Relaxed structures from a DFT study of randomly placed Rh atoms on Al sites in Al3Sc (Pm-3m); 12.0 per 100 lattice sites, or 16% of the Al sites

They can include metastable forms, forms that only their symmetry keeps from distorting, and reference structures, such as a clean host or a free molecule. Many lattices were held, and may come from another functional. Learned potentials proposed many of the starting structures, and made any amorphous part.

A periodic cell (131 Al, 25 Rh and 52 Sc atoms), relaxed in PBEsol with the lattice free:
208
Lattice="0.0092 8.0579 -12.155 -0.0045 12.0829 8.1008 16.161 0.0015 -0.0113" pbc="T T T"
Sc 16.124 8.048 -12.125
Al 4.03 10.07 -10.154
Al 10.128 7.92 -10.125
Al 2.01 7.974 -10.091
Al 6.096 8.015 -10.133
Al 14.131 8.009 -10.093
Al 8.114 10.048 -10.142
Al 12.207 10.042 -10.07
Al 16.069 10.042 -10.071
Rh 10.127 5.99 -8.197
Rh 2.025 6.075 -8.172
Al 6.086 6.032 -8.08
Sc 0.035 8.036 -8.072
Sc 4.058 8.048 -8.125
Sc 12.1 8.02 -8.104
Sc 8.1 8.05 -8.124
Rh 14.138 10.012 -8.11
Al 2.081 10.085 -8.083
Sc 0.026 12.094 -8.087
Sc 4.009 12.115 -8.141
Sc 8.101 12.086 -8.13
Sc 12.117 12.115 -8.109
Al 6.073 14.074 -8.09
Al 14.15 6.026 -8.033
Al 10.115 10.036 -8.023
Al 6.024 10.098 -7.984
Al 3.706 6 -6.171
Al 8.402 6.106 -6.165
Rh 8.079 14.081 -6.213
Rh 10.117 16.087 -6.212
Al 6.065 4.063 -6.08
Al 0.339 6.034 -6.092
Al 11.884 6.111 -6.121
Al 6.023 8.113 -6.073
Rh 10.139 8.119 -6.066
Al 14.151 8.169 -6.119
Al 8.167 10.03 -6.087
Al 12.124 10.049 -6.128
Rh 4.115 10.069 -6.093
Al 16.108 10.074 -6.118
Al 14.131 11.984 -6.14
Al 6.054 12.192 -6.072
Al 10.075 12.297 -6.066
Al 16.097 14.09 -6.07
Al 12.056 14.203 -6.133
Al 2.003 16.073 -6.059
Al 2.081 8.315 -6.038
Al 2.08 11.856 -6.011
Al 4.032 14.075 -6.029
Al 6.085 15.877 -6.027
Al 14.109 16.567 -6.028
Al 10.142 18.063 -4.305
Al 10.107 10.072 -4.17
Sc 8.211 15.92 -4.187
Sc 4.026 4.037 -4.064
Sc 8.055 4.089 -4.069
Sc 12.17 4.083 -4.06
Al 10.114 6.12 -4.056
Al 14.174 6.096 -4.103
Sc 4.012 8.129 -4.077
Al 6.061 10.13 -4.08
Sc 16.156 12.043 -4.059
Sc 8.068 12.213 -4.124
Sc 12.136 12.161 -4.076
Rh 6.013 14.082 -4.094
Rh 10.114 14.077 -4.085
Sc 0.012 16.14 -4.057
Sc 4.002 16.119 -4.054
Sc 12.064 16.072 -4.111
Al 6.102 18.067 -4.106
Al 2.027 18.202 -4.117
Sc 12.132 20.095 -4.066
Sc 0.006 4.056 -4.019
Al 2.082 6.043 -3.974
Al 5.984 6.082 -4.024
Sc 0.04 8.114 -4.045
Sc 8.066 8.06 -4.045
Sc 12.155 8.088 -4.033
Rh 2.047 10.111 -3.993
Sc 4.053 12.058 -4.049
Sc 4.091 20.119 -4.035
Al 14.173 10.102 -3.937
Al 1.962 14.087 -3.889
Rh 14.168 18.081 -3.933
Al 14.17 14.102 -3.837
Al 8.18 2.002 -2.119
Al 12.064 1.983 -2.126
Al 10.118 3.943 -2.118
Rh 4.079 6.075 -2.094
Al 2.016 8.115 -2.053
Al 8.008 10.172 -2.066
Al 1.926 11.971 -2.057
Al 10.148 12.355 -2.089
Al 4.254 14.018 -2.09
Al 7.883 14.023 -2.063
Al 6.097 16.059 -2.123
Al 14.134 16.115 -2.059
Al 0.093 1.94 -2.028
Al 3.902 1.952 -2.039
Al 14.148 4.042 -2.027
Al 6.001 4.102 -2.039
Al 0.047 6.058 -1.966
Al 8.101 6.052 -2.04
Al 12.149 6.064 -2.02
Al 5.985 8.011 -2.041
Al 10.097 8.109 -2.021
Al 14.211 8.143 -2.008
Al 4.033 10.131 -2.039
Al 12.08 10.121 -2.043
Rh 6.058 12.008 -2.035
Al 14.191 12.105 -2.007
Rh 0.022 14.138 -1.996
Rh 12.149 14.149 -1.961
Al 10.154 15.943 -2.032
Al 1.977 16.145 -1.984
Al 8.224 18.028 -2.03
Al 3.985 18.103 -1.995
Al 12.121 18.086 -2.038
Al 16.148 18.131 -2.021
Al 2.08 4.242 -1.942
Rh 16.132 10.07 -1.931
Al 14.167 14.111 -0.181
Al 2.015 1.93 -0.077
Al 6.063 2.019 -0.052
Al 14.122 1.977 -0.069
Al 5.991 6.047 -0.09
Al 6.02 10.11 -0.113
Al 1.988 14.123 -0.085
Al 10.12 1.977 -0.002
Sc 4.02 4.031 0.002
Sc 8.099 4.02 -0.015
Sc 12.133 4.012 -0.004
Sc 16.125 3.975 -0.016
Rh 1.945 6.03 0.01
Al 10.121 6.053 -0.001
Sc 3.95 8.008 -0.045
Sc 0.061 8.053 0.018
Sc 8.072 8.08 -0.017
Sc 12.127 8.089 0.01
Al 1.984 10.051 -0.008
Sc 0.004 12.084 0.01
Sc 4.008 12.091 0.013
Sc 8.089 12.089 0.036
Sc 12.127 12.106 0.002
Al 6.049 14.035 -0.023
Al 10.137 14.079 -0.003
Sc 0.034 16.14 0.032
Sc 4.059 16.087 -0.035
Sc 8.092 16.064 0.026
Sc 12.104 16.112 0.044
Al 14.154 6.088 0.089
Al 14.159 10.037 0.052
Al 10.128 10.115 0.053
Al 1.968 4.046 1.962
Al 10.135 4.033 2.032
Al 6.043 4.052 2.013
Al 0.093 6.1 1.982
Al 3.752 6.116 1.963
Al 8.098 6.052 1.995
Al 12.198 6.106 2.031
Al 6.005 8.001 1.99
Rh 14.222 8.013 1.955
Al 10.149 8.169 2.03
Al 3.929 9.995 2.002
Al 8.04 10.066 2.016
Rh 12.11 10.107 1.978
Al 14.114 11.96 2.021
Al 2.007 12.062 2.004
Al 6.03 12.077 2.024
Al 0.116 14.164 2.037
Al 3.933 14.151 2.003
Rh 2.026 16.067 2.047
Al 14.15 16.097 2.023
Al 14.145 3.932 2.084
Rh 1.944 8.136 2.078
Al 16.107 9.99 2.071
Al 10.145 12.03 2.118
Al 8.18 14.082 2.119
Al 12.039 14.079 2.136
Al 10.109 16.028 2.091
Al 14.151 6.063 3.931
Al 1.974 6.082 4.024
Sc 8.034 8.044 4.035
Sc 12.297 8.255 3.966
Al 2.014 10.057 4.015
Rh 14.282 10.112 4.02
Sc 12.207 11.935 4.049
Sc 8.027 12.032 4.043
Sc 0.001 12.098 4.021
Sc 4.022 12.076 4.017
Al 2.015 14.12 4.048
Al 10.098 6.158 4.121
Sc 4.018 8.03 4.076
Sc 16.103 8.058 4.069
Al 6.014 10.038 4.065
Rh 10.144 14.038 4.056
Al 6.034 14.111 4.053
Al 14.159 14.093 4.061
Al 10.137 9.993 4.194
Al 10.133 12.099 5.975
Al 8.104 10.003 6.053
Al 0.122 10.147 6.058
Al 3.925 10.118 6.065
Rh 12.071 10.12 6.08
Al 14.104 11.709 6.116
Rh 1.978 12.084 6.057
Al 6.053 12.09 6.06
Sc 8.087 12.059 8.073

A periodic cell (131 Al, 25 Rh and 52 Sc atoms), relaxed in PBEsol with the lattice free:
208
Lattice="-12.1365 -8.0986 -4.0299 -8.0815 4.0455 12.0683 -4.0443 12.1409 -8.0495" pbc="T T T"
Rh -14.124 4.017 -10.082
Al -12.024 6.05 -10.125
Al -14.184 6.075 -8.467
Sc -16.152 4.081 -8.083
Sc -12.126 8.073 -8.068
Sc -8.09 8.097 -8.063
Rh -14.164 1.965 -7.96
Sc -12.139 4.082 -8.044
Al -10.12 6.093 -8.019
Al -6.054 10.115 -7.994
Al -14.081 -2.066 -7.926
Al -16.131 1.964 -6.084
Al -12.226 2.027 -6.075
Al -14.154 3.977 -6.074
Al -18.204 4.074 -6.081
Al -16.081 6.096 -6.051
Al -6.046 12.293 -6.084
Rh -12.162 -2.057 -5.972
Al -10.214 -0.07 -6.005
Al -14.102 -0.025 -6.049
Al -8.139 2.024 -6.047
Al -10.136 4.043 -6.015
Al -12.168 6.099 -5.972
Al -8.086 6.083 -6.028
Al -6.072 8.117 -6.038
Al -14.049 8.198 -5.974
Al -10.182 8.251 -6.003
Al -8.221 10.175 -5.996
Al -3.818 10.158 -5.945
Al -18.176 1.971 -4.153
Sc -16.197 4.078 -4.074
Al -18.205 6.091 -4.066
Sc -12.132 -8.058 -3.976
Al -10.252 -2.077 -4.004
Al -14.069 -2.033 -4.039
Sc -16.149 -0.006 -3.99
Sc -8.115 -0.001 -4.037
Sc -12.138 0.055 -3.959
Al -10.067 2.025 -3.979
Al -6.054 2.029 -4.035
Sc -12.124 4.041 -3.976
Sc -8.081 4.056 -4.022
Sc -4.032 4.059 -3.999
Sc -16.187 8.11 -4.023
Sc -8.139 8.093 -4.029
Sc -4.031 8.056 -4.021
Al -14.099 10.11 -4.048
Rh -10.007 10.107 -4.034
Al -6.058 10.068 -3.956
Sc -8.129 12.143 -4.037
Al -14.16 2.098 -3.932
Al -6.067 6.101 -3.935
Sc -12.258 -4.202 -3.814
Al -14.059 6.053 -3.764
Sc -11.979 8.23 -3.838
Al -10.148 6.073 -3.714
Al -10.17 -6.06 -3.624
Rh -12.215 -6.111 -1.965
Rh -10.07 -3.967 -1.993
Al -16.069 -2.077 -2.032
Al -12.114 -2.051 -1.974
Al -8.199 -2.035 -2.02
Al -14.146 -0.004 -1.998
Al -6.098 0.123 -2.033
Rh -8.007 2.014 -2.014
Al -3.904 2.038 -1.98
Al -16.122 2.091 -2.034
Al -6.074 3.911 -2.008
Rh -14.203 4.024 -1.969
Al -18.222 4.063 -2.038
Al -1.935 4.054 -1.978
Al -16.171 6.032 -2.03
Rh -12.118 6.048 -1.988
Al -20.257 6.066 -2.03
Al -8.011 6.14 -2.008
Al -4.096 6.123 -1.982
Rh -6.069 8.108 -2.022
Al -18.228 8.174 -1.968
Al -14.128 8.177 -2.007
Al -8.147 10.031 -2.046
Al -16.268 10.12 -1.952
Al -10.147 11.919 -2.043
Rh -14.208 -4.024 -1.946
Al -10.057 0.25 -1.918
Al -12.173 2.071 -1.94
Al -10.049 3.851 -1.939
Rh -9.987 8.082 -1.935
Rh -12.144 10.125 -1.948
Al -14.174 6.031 -0.153
Al -10.058 6.078 -0.162
Al -14.138 -6.013 -0.126
Sc -12.092 8.015 -0.103
Al -10.121 14.196 -0.11
Sc -16.214 -4.051 -0.01
Sc -12.107 -4.062 -0.049
Al -14.194 -2.072 -0.008
Al -10.065 -2.046 0
Sc -16.172 0.013 -0.033
Sc -12.15 0 0.016
Sc -8.078 0.036 0.017
Sc -4.041 -0.015 -0.009
Al -18.211 2.009 -0.026
Al -6.07 2.001 0.046
Rh -2.07 1.989 -0.032
Al -14.174 2.1 -0.03
Sc -20.251 4.033 -0.017
Sc -8.062 4.009 -0.031
Sc -16.221 4.052 -0.003
Sc -12.137 4.098 -0.038
Sc -3.988 4.053 -0.001
Al -22.264 6.092 0.008
Al -6.075 6.095 -0.044
Sc -20.257 8.055 0.003
Sc -16.178 8.074 -0.028
Sc -8.063 8.091 0.011
Al -10.194 10.041 -0.042
Rh -18.257 10.107 0.009
Al -14.043 10.083 0.011
Sc -8.095 12.142 -0.023
Sc -12.116 12.161 -0.027
Al -6.127 -1.952 0.107
Rh -10.122 2.058 0.059
Al -18.186 6.062 0.086
Rh -8.109 -2.044 1.938
Rh -6.018 0.07 1.938
Al -10.054 4.087 1.929
Rh -8.086 6.042 1.938
Al -16.274 10.118 1.915
Al -14.208 -3.988 1.995
Rh -16.126 -2.01 1.972
Al -12.119 -2.028 1.993
Al -14.224 -0.082 2.007
Al -18.138 -0.038 1.996
Al -10.079 -0.015 1.972
Al -20.24 2.003 1.993
Al -16.186 2.032 2.013
Al -12.002 2.035 1.957
Al -8.116 2 1.988
Al -3.99 2.041 1.959
Al -18.176 4.105 2.017
Al -14.227 4.165 2.003
Al -6.106 4.178 1.977
Al -12.095 6.049 1.977
Rh -16.183 6.082 1.988
Al -6.093 7.931 2.034
Al -10.096 8.023 1.996
Al -18.154 8.067 1.954
Al -14.175 8.053 1.959
Rh -12.121 10.045 1.976
Al -8.067 10.108 1.979
Al -14.083 12.028 1.984
Al -10.176 12.018 1.98
Al -12.143 14.185 2.006
Al -22.243 4.024 2.053
Al -20.444 6.121 2.092
Al -18.127 -2.101 3.74
Al -14.239 -2.022 3.935
Sc -7.945 -0.164 3.904
Sc -20.223 -0.086 3.95
Al -6.075 2.033 3.933
Al -18.15 6.084 3.907
Al -14.102 10.094 3.902
Al -10.167 10.084 3.905
Sc -16.195 -4.059 4.011
Sc -12.144 -0.016 4.016
Al -14.15 2.023 4.016
Sc -20.217 4.043 4.004
Sc -12.121 4.053 3.998
Sc -8.075 4.083 3.975
Al -14.194 6.076 3.971
Sc -16.185 8.134 4.028
Sc -12.14 8.061 3.975
Sc -8.085 8.069 4.015
Sc -12.127 12.156 4.04
Sc -16.212 0.015 4.073
Al -18.295 1.99 4.118
Al -10.053 2.027 4.095
Sc -16.205 4.014 4.055
Al -10.128 6.017 4.124
Al -6.015 6.036 4.155
Al -18.216 -3.977 6.026
Al -10.019 -0.158 5.989
Al -16.178 2.02 6.05
Al -12.063 2.063 6.004
Al -8.019 2.09 5.968
Al -4.159 2.05 5.999
Rh -10.065 3.985 5.966
Rh -6.088 3.991 5.957
Al -14.102 4.168 6.018
Al -8.091 5.968 6.003
Rh -12.181 6.093 5.986
Al -14.102 7.973 6.021
Al -10.166 8.053 6.008
Al -12.146 10.109 6.032
Al -20.317 -2.03 6.057
Al -16.177 -2.018 6.125
Al -14.168 -0.092 6.104
Al -18.35 0.042 6.08
Al -10.177 5.987 7.779
Al -10.075 2.062 7.876
Sc -16.22 0.038 8.049
Sc -12.071 0.031 8.021
Al -14.157 2.053 8.033
Sc -12.12 4.04 8.033
Sc -8.078 4.058 8.028
Al -14.134 -0.039 9.977
Al -12.096 2.023 10.043
Al -10.094 4.134 10.09

A periodic cell (131 Al, 25 Rh and 52 Sc atoms), relaxed in PBEsol with the lattice free:
208
Lattice="-4.0322 12.0999 0.0036 0.0104 -0.0014 -16.1897 -16.1186 -4.0299 0.0101" pbc="T T T"
Sc -16.146 0.013 -16.16
Sc -8.059 0.019 -16.171
Sc -3.997 0.028 -16.177
Sc -8.045 4.051 -16.17
Sc -4.003 4.069 -16.184
Rh -10.065 6.054 -16.166
Sc -4.024 8.02 -16.176
Rh -10.088 10.045 -16.171
Sc -4.024 12.096 -16.177
Al -14.133 -2.025 -16.066
Al -14.048 2.006 -16.08
Al -6.033 2.036 -16.148
Al -1.943 2.062 -15.948
Al -14.155 6.102 -15.901
Rh -16.041 -2.056 -14.185
Al -11.951 -2.095 -14.18
Al -6.045 -0.132 -14.206
Al -14.095 0.011 -14.172
Al -1.972 -0.029 -14.17
Al -10.118 0.083 -14.165
Al -16.39 1.965 -14.228
Rh -12.069 2.017 -14.189
Al -8.026 2.028 -14.16
Al -4.023 2.084 -14.163
Al -14.067 3.957 -14.171
Al -10.128 4.012 -14.202
Rh -2.052 4.027 -14.167
Al -18.082 4.104 -14.215
Al -6.034 4.217 -14.186
Rh -16.182 6.017 -14.159
Al -3.82 5.998 -14.205
Al -11.967 6.099 -14.192
Al -8.128 6.053 -14.189
Al -6.04 7.912 -14.199
Al -18.109 8.005 -14.177
Rh -14.027 8.113 -14.175
Al -10.047 8.101 -14.241
Al -12.087 10.035 -14.201
Al -4.061 10.045 -14.155
Al -8.108 10.052 -14.225
Al -1.93 2.064 -12.401
Al -14.157 6.11 -12.434
Al -14.145 -2.032 -12.309
Al -14.043 1.998 -12.262
Al -10.046 -2.062 -12.219
Sc -16.126 0.019 -12.161
Sc -4.006 -0.004 -12.179
Al -10.144 2.019 -12.22
Sc -16.092 4.003 -12.171
Sc -4.032 8.067 -12.157
Sc -12.088 -0.047 -12.134
Sc -8.038 -0.015 -12.131
Al -6.022 1.992 -12.131
Sc -8.049 4.021 -12.131
Sc -4.03 4.033 -12.119
Sc -12.094 4.072 -12.123
Al -18.088 5.998 -12.132
Al -2.026 6.066 -12.096
Sc -16.129 8.069 -12.138
Sc -12.072 8.073 -12.135
Sc -8.028 8.085 -12.066
Sc -4.026 12.07 -12.146
Al -10.052 6.101 -12.035
Al -6.035 6.088 -11.992
Al -10.004 10.024 -11.992
Al -6.063 10.049 -11.966
Rh -8.025 10.172 -10.175
Al -16.257 -2.034 -10.094
Al -12.095 -2.031 -10.11
Al -5.964 -0.118 -10.065
Al -14.123 -0.047 -10.117
Al -10.062 -0.03 -10.11
Al -12.106 2.009 -10.106
Al -8.044 1.993 -10.104
Al -3.899 1.993 -10.077
Al -16.211 2.073 -10.108
Al -14.103 4.045 -10.119
Al -10.07 3.998 -10.114
Al -6.023 3.989 -10.097
Al -2.019 3.953 -10.099
Rh -18.166 4.073 -10.145
Al -16.192 5.983 -10.128
Al -12.018 6.104 -10.108
Al -8.057 6.097 -10.105
Al -3.998 6.135 -10.118
Rh -10.086 8.03 -10.124
Al -18.147 8.103 -10.131
Al -14.107 8.064 -10.106
Rh -5.99 8.052 -10.112
Al -4.089 10 -10.073
Al -2.026 -0.093 -10.038
Al -11.91 10.024 -10.038
Sc -8.017 8.292 -8.286
Al -18.134 5.984 -8.174
Al -10.019 6.13 -8.179
Al -6.062 6.099 -8.217
Al -2.036 6.116 -8.173
Sc -16.085 -4.015 -8.081
Sc -4.007 -0.082 -8.111
Sc -16.155 0.002 -8.103
Sc -12.079 0.011 -8.086
Sc -8.047 0.006 -8.08
Al -10.082 2.007 -8.051
Rh -1.99 1.98 -8.142
Sc -8.044 4.002 -8.084
Sc -4.019 4.029 -8.095
Sc -12.093 4.052 -8.075
Al -14.105 6.062 -8.089
Sc -16.14 8.031 -8.091
Sc -12.082 8.07 -8.064
Sc -4.08 8.081 -8.078
Al -10.127 -2.036 -7.991
Al -14.13 1.969 -7.999
Al -5.961 1.999 -8.041
Sc -16.097 4.034 -8.046
Rh -10.073 10.123 -8.038
Rh -5.973 10.135 -8.047
Al -14.014 -1.94 -7.773
Al -16.191 -1.962 -6.116
Al -10.095 -0.09 -6.05
Al -2.072 0.116 -6.139
Al -12.174 1.975 -6.051
Rh -4.051 1.999 -6.077
Al -2.093 3.939 -6.101
Al -10.059 4.072 -6.077
Al -7.918 6.091 -6.076
Al -6.07 8.115 -6.074
Al -10 8.163 -6.138
Al -11.957 10.107 -6.107
Al -8.003 10.112 -6.086
Al -4.151 10.114 -6.088
Rh -12.006 -2.031 -6.019
Rh -14.148 0.067 -6.039
Al -5.957 0.099 -6.044
Al -16.167 1.956 -6.021
Al -7.985 2.004 -6.005
Al -5.995 3.921 -6.004
Al -18.158 3.967 -6.01
Al -14.105 4.119 -5.983
Al -16.062 6.045 -5.987
Al -4.073 6.037 -6.021
Al -12.159 6.085 -5.996
Al -18.097 8.047 -6.037
Al -14.147 8.104 -5.981
Al -14.067 -1.948 -4.278
Sc -16.126 -3.979 -4.051
Sc -12.106 -0.009 -4.051
Al -14.118 1.967 -4.101
Al -2.07 2.004 -4.113
Sc -4.057 3.995 -4.07
Sc -8.063 4.056 -4.055
Rh -6.026 6.032 -4.07
Rh -2.042 6.035 -4.071
Rh -14.127 6.069 -4.057
Al -10.05 6.09 -4.081
Sc -4.071 8.048 -4.067
Al -10.092 -1.971 -3.993
Sc -16.16 -0.014 -4.039
Sc -8.012 -0.01 -4.033
Sc -4.033 0.024 -3.998
Al -10.067 1.954 -3.969
Rh -6.102 2.032 -3.979
Sc -16.147 4.025 -4.041
Sc -12.042 4.026 -4.035
Sc -16.157 8.084 -4.001
Sc -12.036 8.114 -4.04
Sc -8.044 8.094 -4.016
Al -10.045 10.095 -4.026
Al -18.226 6.048 -3.93
Al -5.992 10.106 -3.899
Al -14.102 4.124 -2.085
Al -6.048 4.127 -2.06
Al -16.045 6.043 -2.069
Al -4.052 6.035 -2.058
Al -14.086 7.962 -2.089
Al -16.163 -1.983 -2.012
Al -11.996 -1.971 -2.003
Al -8.045 -1.971 -1.962
Al -14.137 0.011 -1.995
Rh -10.073 0.023 -2.032
Al -6.044 0.004 -1.972
Al -1.971 -0.04 -2.006
Al -16.266 2.037 -2.029
Al -12.013 1.974 -2.027
Al -8.03 2.003 -2.048
Al -4.125 2.047 -2.039
Al -18.212 3.967 -2.022
Al -10.045 4.174 -1.959
Al -2.057 4.183 -2.039
Al -12.105 6.065 -2.047
Al -7.966 6.057 -2
Al -18.197 7.988 -1.996
Al -5.996 7.973 -2.02
Rh -4.02 10.005 -1.975
Al -10.058 8.005 -1.931
Al -8.182 10.078 -1.937
Rh -18.152 2.097 -0.051
Al -5.996 10.069 -0.105
Al -10.068 -2.01 -0.003
Sc -12.097 -0.016 0.008
Al -10.123 1.99 -0.013
Sc -16.095 4.043 -0.01
Sc -12.11 4.062 -0.022
Al -18.14 6.046 -0.015
Rh -6.033 6.055 0.006
Sc -8.042 8.027 -0.004
Sc -16.111 8.057 -0.016
Sc -12.103 8.052 -0.009
